Computed values

crystal	system	method	remark	result
crystalline HfWC2 on amorphous HfO2 with 7 O/nm² between them	-	r2SCAN with HSE06 band edges	a learned potential made the glass; doubtful	EF − Ev at the interface 3.911 eV
Ga2Te5(101) (I4/m)/MgAl2C2(10-11) (P-3m1)	-	r2SCAN+rVV10	-	interfacial work of separation 0.74 J/m^2; minimum interfacial distance 2.19 Å; interface dipole potential 1.98 eV
SrO(110) (rock salt structure)–Pt(111) interface	-	r2SCAN+rVV10 with HSE06 band edges	-	Ec − EF at the interface 2.43 eV
a-Ba0.9Lu0.1O1.05 on 4H-SiC	-	r2SCAN with hybrid band edges	a learned potential made the glass	valence-band offset ΔEv (barrier for holes from 4H-SiC into Ba0.9Lu0.1O1.05) 1.059 eV
film of Ge2Sb2Te5(0001) (P-3m1) on Ag2O3(110) (Fdd2)	-	r2SCAN+rVV10 with HSE06 band edges	-	hole barrier from Ge2Sb2Te5 into Ag2O3 1.46 eV; electron barrier from Ag2O3 into Ge2Sb2Te5 0.09 eV
MgO(001) (rock salt structure)–NiAl(110) interface	-	r2SCAN+rVV10	-	interfacial separation 2.58 Å
GaAs0.5P0.0625Sb0.4375/Hg0.4375Cd0.3125Mg0.25S on GaP0.4375Sb0.5625(110)	-	HSE06 with spin–orbit coupling	-	hole barrier from GaAs0.5P0.0625Sb0.4375 into Hg0.4375Cd0.3125Mg0.25S 1.498 eV; calculated Eg(GaAs0.5P0.0625Sb0.4375) 0.821 eV; calculated Eg(Hg0.4375Cd0.3125Mg0.25S) 1.722 eV
bilayer with Bi2Se3 on top of WS2	-	r2SCAN+rVV10 with HSE06 band edges	this method failed a lab check: barrier for holes	hole barrier from WS2 into Bi2Se3 0.434 eV
I-42d CuInTe2(110) on I-42d AgAlTe2(110)	-	r2SCAN+rVV10	-	interfacial work of separation 0.89 J/m^2; minimum distance across the interface 2.60 Å; interface dipole energy -0.07 eV
ZrMo2(100) (Fd-3m)/YTaO4(001) (P2/c)	-	r2SCAN+rVV10	this method failed a lab check: work of separation	interfacial work of separation 2.45 J/m^2
film of TlSbTe2(0001) (R-3m) on ZrMo2O8(20-1) (C2/c)	-	r2SCAN+rVV10 with HSE06 band edges	-	hole barrier from TlSbTe2 into ZrMo2O8 4.31 eV
film of AlInP2(001) (P-4m2) [zincblende (100)] on GeSe(001) (Pnma)	-	r2SCAN+rVV10 with HSE06 band edges	-	hole barrier from AlInP2 into GeSe -0.43 eV; electron barrier from GeSe into AlInP2 0.43 eV
β-(Al0.625Ga0.375)2O3–β-(Al0.25Ga0.75)2O3 heterointerface (substrate: β-(Al0.625Ga0.375)2O3(010))	-	a dielectric-dependent hybrid with spin–orbit coupling	this method failed a lab check: barrier for holes	hole barrier from β-(Al0.625Ga0.375)2O3 into β-(Al0.25Ga0.75)2O3 -0.153 eV
Sn_Si substitutional defect at the interface of beta-Si3N4 on Si(111)	1.95×10¹⁴ cm⁻²	HSE06	a nearly equal site gives another shift; an idealized interface; this method failed its lab check	total energy with the impurity replacing Si in the interior of Si minus that with it at the main interface site 0.42 eV; E(Si site, 3rd atomic layer of Si) − E(main interface site) 0.00 eV; relative energy when substituting for Si in the first Si atomic layer (main interface site = 0) 0.13 eV; ΔE(X_Si, bulk β-Si3N4), referenced to the main interface site 3.78 eV
C2/m NbAs2(10-1) on P63/mmc BN(0001)	-	r2SCAN+rVV10	-	minimum interfacial distance 3.31 Å; interface dipole potential 0.36 eV
monolayer antimonene on Ca2N	-	r2SCAN+rVV10 with HSE06 band edges	the sheet didn't stay whole; this method failed a lab check: a barrier's change between two contacts, against spectra	Ec − EF at the interface 0.582 eV; EF − Ev at the interface 0.888 eV